Simulation summary

orthorhombic TiNbB₂(010) slab [Amm2, orthorhombic], thickness t = 6.6 Å by LDA → vacuum work function 3.7 eV
alpha-Ta₂C(101̄0) slab, thickness t = 13.4 Å by optB86b-vdW → vacuum work function 3.9 eV
orthorhombic HfIrSi₂(010) slab [Pmn2₁, orthorhombic], thickness t = 11.5 Å by GGA-PBE → vacuum work function 3.7 eV
alpha-MoSi₂(001) slab [I4/mmm, tetragonal], thickness t = 15.6 Å by GGA-PBE → vacuum work function 4.5 eV; vs measured: MoSi2 (I4/mmm): work function 4.73 eV